mBJ predicts that Sc2PbZrO6 [P4/mmm] (remark: doubtful) has a hole effective mass (harmonic mean over directions) of 1.456 m0.
GGA-PBEsol gives ordered Cd0.5Zn0.5Si0.5Ge0.5O3 [R3] (remark: doubtful) a hole effective mass (harmonic mean over directions) of 2.337 m0.
GLLB-SC gives ordered Ba0.5Sr0.5TiO3 [P4/mmm] (shear strain of +1.5% between the [110] and [001] directions) (remark: doubtful) a hole effective mass (harmonic mean over directions) of 1.354 m0.
GGA-PBE predicts that ordered GaP0.875Sb0.125 [Cm] ([010] axis strained uniaxially by +1.5%) has a hole effective mass (harmonic mean over directions) of 0.204 m0, a strain energy E_s of 1.759 meV atom⁻¹ and a uniaxial tensile stress (negative in compression) of 1.770 GPa.
r2SCAN+rVV10 predicts that ordered In0.2Ga0.6Al0.2P [Cm] (with the lattice vectors of InGa3AlAs5) has a hole effective mass (harmonic mean over directions) of 0.188 m0.
GGA-PBE gives Sr2TiN2F2 [I4/mmm] (at 10 GPa) (remark: doubtful: the gap is so narrow that the bands may be inverted) a hole effective mass (harmonic mean over directions) of 0.815 m0.
PBE+D3(BJ) predicts that trigonal selenium [P3221] has a hole effective mass (harmonic mean over directions) of 0.233 m0. When it is measured, the hole mass is 1.4 m_e (trigonal, density-of-states).
GGA-PBE gives Sr2ZrTiO6 [Amm2] (remark: doubtful) a hole effective mass (harmonic mean over directions) of 1.379 m0.
GGA-PBEsol gives TiSiC2 [P3m1] (remark: doubtful) a hole effective mass (harmonic mean over directions) of 1.011 m0.
WC predicts that a 2D form of As2Te3 (arsenic tritelluride) has a hole effective mass (harmonic mean over directions) of 0.246 m0.
GGA-PBEsol gives Zn3Ga2O6 [R3m] a hole effective mass (harmonic mean over directions) of 0.935 m0.
r²SCAN gives a 2D form of ordered W0.25Mo0.75S0.25Se1.75 (in-plane strain: -1%, biaxial) a hole effective mass (harmonic mean over directions) of 0.566 m0, a strain energy E_s of 3.256 meV atom⁻¹ and an avg. in-plane σ_2D (tension > 0) of -1.578 N/m.
GGA-PBE gives a sheet of TiZr2S4Se2 a hole effective mass (harmonic mean over directions) of 0.181 m0.
PBE+D3 predicts that a sheet of BiSbTe3 (+1.5% biaxial strain in its plane) has a hole effective mass (harmonic mean over directions) of 0.679 m0, a strain energy E_s of 3.614 meV atom⁻¹ and an avg. in-plane σ_2D (tension > 0) of 1.135 N/m.
PW91 gives a 2D form of GeBi2Te4 (+1.6% in-plane uniaxial strain perpendicular to the shortest lattice vector, other dimensions fixed) a hole effective mass (harmonic mean over directions) of 0.645 m0.
GGA-PBE predicts that Hf5SiN8 [R-3m] (remark: doubtful) has a hole effective mass (harmonic mean over directions) of 0.629 m0.